Simulation summary

[r2SCAN] non-crystalline InGaZnO4 formed by cooling at 3 kelvin per picosecond, In atom (bonded to 6 O; to 5 O without the defect; 3.10 Å from the defect) at an O vacancy holding one H (charge +1; as H on metal; the missing O was bonded to 3 In and 1 Zn; nearest metals Zn at 2.0 Å, In at 2.0 Å, In at 2.7 Å, In at 3.1 Å and Ga at 3.3 Å) (remark: such values missed their lab check, which had only other elements; a learned potential made the glass): ¹¹⁵In quadrupolar coupling constant C_Q = 260 MHz, EFG asymmetry parameter η = 0.83